Relaxed structures from a DFT study of Li on Ga's site at the threading edge (a-type) dislocation in GaN (P63mc)

They can include metastable forms and reference structures, such as a clean host or a free molecule. Learned potentials proposed many of the starting structures, and made any amorphous part.

The defect in the dipole's cell (Ga339LiN340, charge -2), relaxed in r2SCAN:
680
Lattice="27.1054 0 -0.0001 1.511 27.6512 -0.0001 0 0 10.3674" pbc="T T T"
Ga 2.555 1.932 -0.001
Ga 9.428 1.943 -0.001
Ga 4.121 4.732 0.003
Ga 7.867 4.749 0.003
Ga 19.523 7.008 0.001
Ga 22.719 7.032 0
Ga 16.336 7.071 0
Ga 25.91 7.145 -0.001
Ga 1.946 7.351 0
Ga 10.043 7.399 0
Ga 17.976 9.806 0.004
Ga 21.074 9.772 0.004
Ga 14.913 9.943 0.004
Ga 24.164 9.851 0.005
Ga 27.194 10.045 0.005
Ga 11.897 10.129 0.005
Ga 3.013 10.373 0
Ga 8.97 10.414 0
Ga 19.521 12.547 0.004
Ga 22.579 12.569 0.004
Ga 16.499 12.695 0.003
Ga 25.587 12.767 0.003
Ga 13.503 12.895 0.003
Ga 1.444 13.056 0.003
Ga 10.529 13.123 0.004
Ga 4.452 13.264 0.004
Ga 7.515 13.285 0.004
Ga 18.055 15.428 -0.001
Ga 24.017 15.473 -0.001
Ga 15.079 15.662 0.002
Ga 26.981 15.765 0.002
Ga 12.082 15.862 0.004
Ga 2.895 15.972 0.005
Ga 9.048 16.014 0.006
Ga 5.969 16.055 0.005
Ga 16.726 18.413 0.001
Ga 25.336 18.474 0.001
Ga 13.701 18.604 0.002
Ga 1.272 18.682 0.002
Ga 10.624 18.746 0.004
Ga 4.378 18.795 0.004
Ga 7.507 18.814 0.004
Ga 9.117 21.54 0
Ga 5.893 21.556 0
N 17.978 9.814 1.95
N 21.078 9.778 1.948
N 24.171 9.858 1.948
N 27.212 10.053 1.947
N 3.037 10.374 1.929
N 8.943 10.417 1.93
N 5.989 10.649 1.906
N 19.526 12.559 1.939
N 22.574 12.581 1.939
N 16.503 12.702 1.944
N 25.583 12.773 1.942
N 13.508 12.912 1.948
N 1.438 13.064 1.941
N 10.533 13.134 1.943
N 4.439 13.291 1.935
N 7.527 13.312 1.936
N 21.037 15.292 1.92
N 18.046 15.426 1.932
N 24.024 15.469 1.931
N 15.081 15.68 1.946
N 26.977 15.778 1.943
N 12.086 15.877 1.946
N 2.888 15.987 1.943
N 9.058 16.029 1.945
N 5.971 16.066 1.944
N 19.572 18.104 1.903
N 22.488 18.122 1.902
N 16.688 18.434 1.939
N 25.37 18.492 1.938
N 13.681 18.618 1.945
N 1.29 18.692 1.943
N 4.386 18.798 1.947
N 7.51 18.818 1.949
N 10.621 18.754 1.948
N 18.584 21.15 1.931
N 23.469 21.171 1.929
N 15.484 21.297 1.943
N 26.588 21.339 1.942
N 19.522 1.528 1.96
N 16.186 1.59 1.966
N 22.865 1.577 1.965
N 12.812 1.749 1.964
N 26.257 1.729 1.964
N 2.564 1.912 1.967
N 9.419 1.927 1.967
N 5.995 2.089 1.974
N 17.881 4.277 1.961
N 21.166 4.263 1.961
N 24.476 4.337 1.962
N 14.583 4.373 1.963
N 0.734 4.497 1.965
N 11.24 4.537 1.966
N 4.17 4.709 1.974
N 7.818 4.727 1.975
N 19.525 7.008 1.957
N 22.734 7.03 1.957
N 16.323 7.073 1.958
N 25.957 7.145 1.958
N 13.12 7.213 1.959
N 2.095 7.361 1.956
N 9.892 7.413 1.957
N 5.212 7.795 1.956
N 6.781 7.806 1.957
N 14.906 9.953 1.951
N 11.878 10.144 1.95
N 12.31 21.445 1.951
N 2.684 21.481 1.95
N 5.901 21.549 1.953
N 9.112 21.535 1.954
N 17.501 23.88 1.965
N 24.571 23.895 1.964
N 14.124 24.062 1.958
N 27.969 24.081 1.958
N 4.205 24.223 1.959
N 10.802 24.211 1.959
N 7.507 24.268 1.96
N 19.344 26.46 1.967
N 22.722 26.459 1.967
N 15.929 26.639 1.961
N 26.153 26.639 1.96
N 2.451 26.816 1.961
N 12.547 26.816 1.962
N 5.834 26.969 1.965
N 9.178 26.969 1.965
N 21.031 23.621 2.116
Ga 19.916 19.943 2.48
Ga 22.141 19.96 2.479
Ga 17.853 0.652 2.585
Ga 21.191 0.651 2.585
Ga 14.474 0.819 2.59
Ga 24.584 0.816 2.59
Ga 0.887 0.998 2.592
Ga 11.087 1.001 2.592
Ga 4.308 1.17 2.59
Ga 7.681 1.171 2.59
Ga 16.218 3.428 2.593
Ga 19.521 3.364 2.591
Ga 22.831 3.413 2.593
Ga 12.883 3.583 2.593
Ga 26.185 3.561 2.593
Ga 2.482 3.749 2.598
Ga 9.5 3.766 2.598
Ga 5.995 3.965 2.598
Ga 17.91 6.114 2.594
Ga 21.135 6.099 2.594
Ga 14.687 6.212 2.594
Ga 24.373 6.172 2.594
Ga 0.528 6.33 2.594
Ga 11.451 6.375 2.594
Ga 3.818 6.529 2.596
Ga 8.177 6.55 2.597
Ga 19.52 8.844 2.597
Ga 16.404 8.912 2.598
Ga 22.649 8.866 2.597
Ga 25.757 8.979 2.599
Ga 13.325 9.055 2.599
Ga 1.7 9.185 2.601
Ga 10.293 9.244 2.601
Ga 4.611 9.551 2.595
Ga 7.379 9.568 2.595
Ga 17.981 11.648 2.597
Ga 21.058 11.608 2.596
Ga 24.131 11.691 2.597
Ga 14.947 11.797 2.597
Ga 27.151 11.896 2.596
Ga 11.948 11.996 2.597
Ga 3.007 12.196 2.597
Ga 8.974 12.239 2.597
Ga 5.988 12.405 2.597
Ga 19.513 14.381 2.591
Ga 22.574 14.402 2.591
Ga 16.501 14.54 2.593
Ga 25.581 14.609 2.592
Ga 13.526 14.764 2.595
Ga 1.437 14.898 2.595
Ga 10.531 14.968 2.596
Ga 4.446 15.097 2.598
Ga 7.508 15.118 2.598
Ga 21.037 17.097 2.571
Ga 18.059 17.253 2.584
Ga 24.013 17.295 2.584
Ga 15.132 17.533 2.592
Ga 26.936 17.621 2.592
Ga 12.117 17.718 2.594
Ga 2.86 17.813 2.595
Ga 5.952 17.89 2.596
Ga 9.053 17.855 2.596
Ga 16.988 20.271 2.579
Ga 25.076 20.321 2.579
Ga 13.862 20.456 2.583
Ga 28.219 20.521 2.584
Ga 4.306 20.629 2.589
Ga 7.504 20.65 2.591
Ga 10.693 20.588 2.589
Ga 19.22 22.927 2.569
Ga 22.845 22.945 2.569
Ga 15.774 23.122 2.575
Ga 26.306 23.159 2.575
Ga 2.561 23.312 2.585
Ga 12.435 23.279 2.585
Ga 5.865 23.384 2.588
Ga 9.145 23.371 2.588
Ga 21.031 25.492 2.574
Ga 17.608 25.707 2.577
Ga 24.464 25.719 2.577
Ga 14.209 25.893 2.586
Ga 27.882 25.909 2.586
Ga 4.167 26.062 2.588
Ga 7.506 26.111 2.589
Ga 10.838 26.051 2.588
N 17.913 6.125 4.548
N 21.129 6.112 4.548
N 14.71 6.216 4.547
N 24.351 6.182 4.547
N 0.449 6.324 4.544
N 11.534 6.364 4.545
N 3.563 6.49 4.525
N 8.438 6.51 4.526
N 19.517 8.841 4.542
N 16.404 8.904 4.542
N 22.644 8.861 4.541
N 13.341 9.04 4.541
N 25.742 8.968 4.54
N 1.663 9.166 4.536
N 10.333 9.222 4.538
N 4.54 9.537 4.507
N 7.454 9.554 4.508
N 17.969 11.63 4.536
N 21.057 11.593 4.535
N 24.141 11.672 4.535
N 14.939 11.78 4.539
N 27.158 11.88 4.537
N 11.943 11.975 4.541
N 3.005 12.19 4.528
N 8.979 12.232 4.53
N 5.99 12.369 4.518
N 19.501 14.348 4.523
N 22.589 14.37 4.523
N 16.494 14.524 4.532
N 25.591 14.595 4.531
N 13.516 14.742 4.539
N 1.446 14.885 4.534
N 10.523 14.954 4.538
N 4.454 15.079 4.532
N 7.501 15.1 4.533
N 21.039 17.015 4.489
N 18.083 17.243 4.514
N 23.992 17.287 4.514
N 15.144 17.511 4.537
N 26.926 17.605 4.535
N 12.117 17.703 4.541
N 2.86 17.801 4.538
N 9.048 17.843 4.541
N 5.95 17.881 4.54
N 20.244 19.859 4.533
N 21.817 19.87 4.533
N 17.12 20.243 4.537
N 24.948 20.298 4.536
N 13.897 20.445 4.545
N 28.186 20.516 4.543
N 4.298 20.63 4.545
N 10.699 20.585 4.546
N 7.503 20.651 4.546
N 15.765 23.126 4.547
N 26.316 23.168 4.546
N 2.565 23.327 4.549
N 12.43 23.29 4.55
N 5.865 23.397 4.55
N 17.596 25.744 4.548
N 24.477 25.761 4.548
N 17.843 0.702 4.555
N 21.2 0.703 4.555
N 14.467 0.852 4.554
N 24.591 0.854 4.554
N 0.891 1.03 4.556
N 11.082 1.028 4.557
N 4.314 1.205 4.561
N 7.675 1.204 4.561
N 19.52 3.395 4.553
N 22.832 3.444 4.554
N 16.216 3.455 4.554
N 12.887 3.603 4.555
N 26.18 3.586 4.554
N 2.472 3.766 4.562
N 9.511 3.78 4.562
N 5.996 4.027 4.575
N 19.181 22.939 4.569
N 22.887 22.959 4.568
N 9.142 23.383 4.55
N 21.033 25.601 4.577
N 14.201 25.919 4.551
N 27.89 25.94 4.551
N 4.174 26.09 4.554
N 7.506 26.133 4.554
N 10.83 26.076 4.554
Ga 4.885 7.712 5.091
Ga 7.111 7.728 5.092
Ga 19.521 1.54 5.183
Ga 16.193 1.604 5.182
Ga 22.856 1.595 5.182
Ga 26.244 1.749 5.183
Ga 12.824 1.763 5.182
Ga 2.554 1.931 5.183
Ga 9.429 1.942 5.183
Ga 5.996 2.118 5.18
Ga 17.884 4.283 5.183
Ga 21.161 4.271 5.183
Ga 24.464 4.348 5.182
Ga 14.595 4.38 5.182
Ga 0.709 4.505 5.18
Ga 11.266 4.541 5.179
Ga 4.121 4.731 5.186
Ga 7.868 4.748 5.187
Ga 19.523 7.008 5.185
Ga 22.719 7.031 5.184
Ga 16.337 7.071 5.184
Ga 25.91 7.144 5.183
Ga 13.169 7.207 5.182
Ga 1.945 7.35 5.183
Ga 10.044 7.398 5.184
Ga 17.976 9.806 5.188
Ga 21.074 9.773 5.188
Ga 14.913 9.943 5.188
Ga 24.164 9.851 5.189
Ga 27.194 10.045 5.188
Ga 11.897 10.129 5.188
Ga 3.012 10.374 5.184
Ga 8.97 10.414 5.184
Ga 5.99 10.573 5.173
Ga 19.52 12.547 5.188
Ga 22.579 12.569 5.188
Ga 16.499 12.695 5.187
Ga 25.587 12.768 5.186
Ga 13.504 12.896 5.187
Ga 1.443 13.057 5.186
Ga 10.529 13.123 5.188
Ga 4.452 13.265 5.187
Ga 7.515 13.285 5.188
Ga 21.039 15.266 5.183
Ga 18.055 15.429 5.183
Ga 24.017 15.474 5.183
Ga 15.082 15.666 5.185
Ga 26.979 15.77 5.185
Ga 12.083 15.864 5.188
Ga 2.894 15.974 5.188
Ga 9.048 16.014 5.19
Ga 5.969 16.055 5.189
Ga 19.649 18.106 5.176
Ga 22.415 18.124 5.177
Ga 16.735 18.422 5.183
Ga 25.326 18.484 5.184
Ga 13.704 18.607 5.186
Ga 1.269 18.685 5.187
Ga 10.626 18.747 5.188
Ga 4.376 18.795 5.187
Ga 7.507 18.815 5.188
Ga 18.849 21.124 5.178
Ga 23.212 21.147 5.177
Ga 15.578 21.289 5.178
Ga 26.498 21.336 5.178
Ga 12.341 21.447 5.181
Ga 2.653 21.488 5.181
Ga 9.118 21.54 5.184
Ga 5.892 21.556 5.183
Ga 21.032 23.707 5.182
Ga 17.527 23.894 5.177
Ga 24.545 23.913 5.177
Ga 14.146 24.074 5.177
Ga 27.947 24.098 5.177
Ga 4.197 24.241 5.18
Ga 10.809 24.225 5.181
Ga 7.506 24.283 5.182
Ga 19.351 26.485 5.185
Ga 22.715 26.488 5.185
Ga 15.948 26.654 5.181
Ga 26.133 26.659 5.181
Ga 2.439 26.838 5.181
Ga 12.558 26.834 5.181
Ga 5.834 26.99 5.181
Ga 9.177 26.989 5.181
N 19.522 1.524 7.148
N 16.186 1.59 7.147
N 22.865 1.577 7.146
N 12.811 1.75 7.147
N 26.258 1.73 7.147
N 17.882 4.276 7.145
N 21.166 4.262 7.145
N 24.477 4.337 7.146
N 14.583 4.373 7.146
N 0.734 4.497 7.149
N 11.24 4.537 7.15
N 19.525 7.008 7.14
N 22.734 7.03 7.14
N 16.323 7.073 7.141
N 25.957 7.145 7.141
N 13.12 7.213 7.143
N 2.094 7.361 7.14
N 9.892 7.413 7.141
N 5.212 7.796 7.14
N 6.78 7.806 7.141
N 17.978 9.815 7.133
N 21.078 9.778 7.132
N 24.171 9.858 7.132
N 14.907 9.953 7.135
N 11.878 10.144 7.134
N 27.212 10.053 7.131
N 3.037 10.375 7.113
N 8.943 10.417 7.113
N 5.989 10.649 7.09
N 19.526 12.56 7.123
N 22.574 12.581 7.122
N 16.503 12.703 7.128
N 25.583 12.774 7.126
N 13.508 12.912 7.132
N 1.438 13.064 7.125
N 10.533 13.133 7.127
N 4.439 13.291 7.119
N 7.527 13.312 7.119
N 21.037 15.293 7.103
N 18.046 15.427 7.116
N 24.024 15.47 7.115
N 15.081 15.679 7.128
N 26.977 15.778 7.125
N 12.086 15.876 7.13
N 2.888 15.987 7.127
N 9.058 16.029 7.129
N 5.971 16.066 7.128
N 19.573 18.108 7.089
N 22.487 18.126 7.089
N 16.687 18.433 7.119
N 25.371 18.491 7.118
N 13.68 18.617 7.128
N 1.29 18.691 7.127
N 4.386 18.798 7.131
N 7.51 18.818 7.132
N 10.621 18.754 7.131
N 18.576 21.138 7.097
N 23.478 21.161 7.097
N 15.482 21.296 7.128
N 26.59 21.338 7.127
N 12.309 21.445 7.134
N 2.685 21.481 7.133
N 5.901 21.549 7.137
N 9.112 21.535 7.137
N 17.478 23.89 7.131
N 24.594 23.905 7.13
N 14.12 24.063 7.137
N 27.973 24.082 7.136
N 4.206 24.224 7.141
N 10.801 24.211 7.141
N 7.507 24.269 7.142
N 19.329 26.459 7.146
N 22.737 26.46 7.145
N 15.925 26.641 7.144
N 26.158 26.641 7.144
N 2.452 26.816 7.144
N 12.546 26.817 7.145
N 5.834 26.969 7.148
N 9.177 26.969 7.148
N 2.564 1.913 7.15
N 9.418 1.927 7.151
N 5.995 2.089 7.157
N 4.17 4.709 7.158
N 7.817 4.728 7.158
N 21.031 23.632 7.165
Ga 19.915 19.948 7.678
Ga 22.142 19.965 7.677
Ga 21.195 0.65 7.784
Ga 17.849 0.651 7.784
Ga 14.473 0.821 7.775
Ga 24.586 0.818 7.775
Ga 0.888 0.998 7.776
Ga 11.086 1.001 7.776
Ga 4.308 1.17 7.774
Ga 7.681 1.171 7.774
Ga 16.218 3.428 7.777
Ga 19.521 3.363 7.778
Ga 22.831 3.413 7.777
Ga 12.882 3.584 7.777
Ga 26.185 3.562 7.777
Ga 2.482 3.749 7.781
Ga 9.5 3.767 7.781
Ga 5.995 3.965 7.782
Ga 17.91 6.114 7.779
Ga 21.135 6.098 7.778
Ga 14.687 6.212 7.778
Ga 24.373 6.173 7.778
Ga 0.528 6.33 7.778
Ga 11.451 6.375 7.778
Ga 3.818 6.529 7.779
Ga 8.176 6.551 7.78
Ga 19.521 8.844 7.781
Ga 16.404 8.912 7.782
Ga 22.649 8.866 7.781
Ga 25.756 8.979 7.783
Ga 13.325 9.055 7.783
Ga 1.7 9.185 7.784
Ga 10.293 9.244 7.784
Ga 4.611 9.551 7.779
Ga 7.379 9.568 7.778
Ga 17.981 11.648 7.78
Ga 21.058 11.609 7.779
Ga 24.13 11.691 7.78
Ga 14.947 11.797 7.781
Ga 27.151 11.896 7.78
Ga 11.948 11.995 7.78
Ga 3.007 12.196 7.78
Ga 8.974 12.239 7.781
Ga 5.989 12.405 7.781
Ga 19.513 14.382 7.775
Ga 22.574 14.403 7.775
Ga 16.501 14.54 7.777
Ga 25.581 14.609 7.776
Ga 13.526 14.764 7.778
Ga 1.437 14.898 7.779
Ga 10.531 14.968 7.78
Ga 4.447 15.097 7.782
Ga 7.508 15.118 7.782
Ga 21.037 17.099 7.757
Ga 18.059 17.254 7.768
Ga 24.013 17.296 7.768
Ga 15.131 17.531 7.775
Ga 26.937 17.619 7.776
Ga 12.116 17.718 7.778
Ga 2.861 17.813 7.779
Ga 5.952 17.89 7.779
Ga 9.053 17.855 7.779
Ga 16.982 20.264 7.771
Ga 25.082 20.315 7.771
Ga 13.859 20.454 7.769
Ga 28.222 20.52 7.769
Ga 4.307 20.628 7.773
Ga 7.504 20.65 7.775
Ga 10.692 20.588 7.773
Ga 19.128 22.911 7.807
Ga 22.937 22.931 7.806
Ga 15.758 23.122 7.767
Ga 26.322 23.16 7.767
Ga 2.564 23.312 7.768
Ga 12.431 23.279 7.768
Ga 5.865 23.384 7.772
Ga 9.144 23.371 7.772
Ga 21.032 25.525 7.821
Ga 17.597 25.71 7.776
Ga 24.475 25.723 7.776
Ga 14.206 25.894 7.771
Ga 27.886 25.91 7.771
Ga 4.168 26.062 7.772
Ga 7.506 26.111 7.772
Ga 10.837 26.051 7.772
N 17.826 0.719 9.745
N 21.218 0.72 9.745
N 14.462 0.856 9.738
N 24.596 0.858 9.738
N 0.893 1.032 9.74
N 11.08 1.031 9.74
N 4.315 1.206 9.745
N 7.674 1.205 9.745
N 19.52 3.397 9.738
N 16.211 3.462 9.738
N 22.837 3.45 9.737
N 12.885 3.605 9.738
N 26.182 3.587 9.738
N 2.473 3.767 9.745
N 9.511 3.781 9.746
N 17.912 6.125 9.732
N 21.13 6.112 9.732
N 14.708 6.219 9.731
N 24.352 6.184 9.731
N 0.45 6.324 9.728
N 11.533 6.365 9.729
N 3.563 6.49 9.709
N 8.437 6.51 9.709
N 19.517 8.841 9.726
N 16.404 8.904 9.726
N 22.645 8.861 9.725
N 13.341 9.041 9.725
N 25.743 8.969 9.723
N 1.663 9.166 9.72
N 10.333 9.222 9.721
N 4.54 9.537 9.691
N 7.454 9.554 9.691
N 17.97 11.629 9.72
N 21.057 11.593 9.719
N 24.14 11.672 9.719
N 14.939 11.779 9.723
N 27.159 11.879 9.72
N 11.942 11.974 9.724
N 3.006 12.189 9.712
N 8.979 12.232 9.713
N 5.99 12.368 9.701
N 19.501 14.347 9.707
N 22.588 14.369 9.706
N 16.493 14.523 9.716
N 25.591 14.593 9.715
N 13.514 14.739 9.723
N 1.449 14.881 9.718
N 10.522 14.953 9.721
N 4.455 15.078 9.716
N 7.501 15.099 9.717
N 21.039 17.016 9.673
N 18.081 17.241 9.698
N 23.994 17.285 9.698
N 15.137 17.503 9.72
N 26.933 17.596 9.718
N 12.114 17.701 9.724
N 2.863 17.799 9.722
N 9.048 17.843 9.724
N 5.951 17.88 9.723
N 20.238 19.864 9.722
N 21.82 19.876 9.722
N 17.095 20.219 9.726
N 24.973 20.274 9.725
N 13.886 20.441 9.728
N 28.196 20.511 9.727
N 4.301 20.628 9.729
N 7.502 20.65 9.73
N 10.696 20.584 9.73
N 19.007 22.894 9.707
N 23.059 22.92 9.707
N 15.72 23.127 9.733
N 26.36 23.169 9.732
N 2.578 23.327 9.732
N 12.416 23.29 9.733
N 5.868 23.397 9.733
N 9.139 23.383 9.733
N 17.587 25.747 9.74
N 21.034 25.708 9.719
N 24.487 25.764 9.739
N 14.194 25.922 9.736
N 27.897 25.943 9.736
N 4.176 26.091 9.738
N 7.506 26.133 9.738
N 10.827 26.077 9.738
N 5.996 4.027 9.758
Ga 4.885 7.712 10.275
Ga 7.111 7.728 10.276
Ga 19.521 1.533 10.358
Ga 16.19 1.608 10.365
Ga 22.86 1.599 10.365
Ga 26.246 1.75 10.366
Ga 12.822 1.764 10.366
Ga 5.995 2.118 10.364
Ga 17.883 4.283 10.365
Ga 21.162 4.271 10.365
Ga 14.593 4.382 10.365
Ga 24.466 4.351 10.365
Ga 0.71 4.506 10.364
Ga 11.265 4.542 10.363
Ga 13.168 7.208 10.366
Ga 5.99 10.573 10.357
Ga 21.039 15.267 10.366
Ga 19.647 18.11 10.356
Ga 22.416 18.128 10.357
Ga 18.821 21.141 10.358
Ga 23.237 21.166 10.356
Ga 15.568 21.288 10.357
Ga 26.506 21.335 10.357
Ga 12.336 21.447 10.364
Ga 2.657 21.488 10.364
Li 21.034 23.693 10.362
Ga 17.505 23.879 10.354
Ga 24.567 23.899 10.354
Ga 14.128 24.075 10.363
Ga 27.964 24.099 10.362
Ga 4.202 24.242 10.365
Ga 10.803 24.226 10.365
Ga 7.506 24.283 10.366
Ga 19.382 26.469 10.352
Ga 22.685 26.472 10.352
Ga 15.949 26.655 10.363
Ga 26.133 26.66 10.363
Ga 2.441 26.841 10.365
Ga 12.555 26.836 10.365
Ga 5.835 26.992 10.365
Ga 9.176 26.99 10.365
